Computed values

Calculations on a vacuum-separated HfO2 (011) slab containing 8 cation planes and constructed from the non-centrosymmetric orthorhombic structure (space group Pca2_1) (polar axis c, 1×2 cell, with 1 × (F⁻ added on the positive face and O replaced by F on the negative face) per 74 Å² cell) with r²SCAN+rVV10 (remark: not checked against measurements; the bare film is only metastable) yield an ionization potential change ΔI compared with the bare slab (bulk valence band top to vacuum level, both faces averaged) of 1.13 eV.

With r²SCAN molecular dynamics, we obtain for the recoil ejection of SiF2 from the surface of non-crystalline SiO2 with OH, rearranged, then with added HF at an areal density of 2.8 nm⁻² (kick along the outward normal to the group SiF2 as a whole, which has 2 Si-O bonds to the surface and whose Si lies 3.09 Å below the highest atom, 1.45 nm² cell at 0 K) (remark: not checked against measurements; a learned potential made the glass) an estimated outward kinetic energy of the ejected SiF2O after a recoil of 20.83 eV of 0.05 eV, an estimated outward kinetic energy of the ejected SiF2O after a recoil of 21.98 eV of 1.09 eV and an estimated outward kinetic energy of the ejected SiF2O after a recoil of 23.19 eV of 2.52 eV.